First-principles data

Within RPBE, InGaBAs3 [P3m1] (on the lattice of InGaBP3) is found to have a density of states N(E) averaged over approximately E_F ± 0.2 eV of 0.044 states/eV per atom.
cubic SnPtAlLi [#216] was studied in DFT (PBEsol), where its density of states N(E) averaged over approximately E_F ± 0.2 eV equals 0.243 states/eV per atom, its Fermi-surface average of v_F equals 6.905 10⁵ m/s, its G_Hill equals 21.91 GPa, its polycrystalline Young's modulus (Hill) equals 61.61 GPa, its stiffness matrix element C11 equals 124.8 GPa and its stiffness matrix element C12 equals 101.4 GPa.
HfMg [P-6m2] was studied in WC, where its density of states N(E) averaged over approximately E_F ± 0.2 eV equals 0.660 states/eV per atom and its Fermi-surface average of v_F equals 3.719 10⁵ m/s.
trigonal Al3InN3As [#156] (biaxial ε_∥ = +3%, (0001) plane) was studied in LAK, where its density of states N(E) averaged over approximately E_F ± 0.2 eV equals 0.087 states/eV per atom.